First-principles data

crystal; symmetry; theory; result
Sc5TiIn2; Amm2; r2SCAN meta-GGA; site moments (Ti) 1.64 μB
Na2PuSe2S; C2/m; r2SCAN meta-GGA; "site moments (Pu) 4.12 μB; site moments (Se) -0.12 μB; site moments (S) -0.08 μB"
B2 Fe5 Hf2 Si1; P4/mbm, tetragonal; r2SCAN meta-GGA; "site moments (Hf) -0.08 μB; site moments (B) -0.05 μB"
Cr2 Mo1 O6 Y1; R3, rhombohedral; r2SCAN+U; site moments (Mo) -1.71 μB
Zr2MnOs3; R-3m; r2SCAN meta-GGA; "site moments (Zr) -0.12 μB; site moments (Mn) 3.06 μB; site moments (Os) -0.11 μB"
AgMn2SnCl8; P2/m; r2SCAN+U; "site moments (Mn) 4.44 μB; site moments (Sn) -0.21 μB"
CrNiRuAl; F-43m; r2SCAN meta-GGA; "site moments (Cr) 2.38 μB; site moments (Ni) 0.70 μB; site moments (Ru) -0.06 μB; site moments (Al) -0.04 μB"
Ge1 La1 Mg1; P4/nmm, tetragonal; r2SCAN meta-GGA; "site moments (La) 0.31 μB; site moments (Ge) -0.04 μB"
F6 In2 O2; Fmmm, orthorhombic; r2SCAN+rVV10; site moments (O) 0.57 μB
Ce1 F8 Li2 U1; I4̄, tetragonal; r2SCAN+U; "site moments (Ce) 0.96 μB; site moments (U) 2.51 μB"
Co1 Ni1 Pt1; Imm2, orthorhombic; r2SCAN meta-GGA; "site moments (Co) 2.12 μB; site moments (Ni) 0.82 μB; site moments (Pt) 0.38 μB"
Rb2 S6 U2 V1; C2/m, monoclinic; r2SCAN+rVV10; "site moments (U) 2.01 μB; site moments (V) 2.26 μB"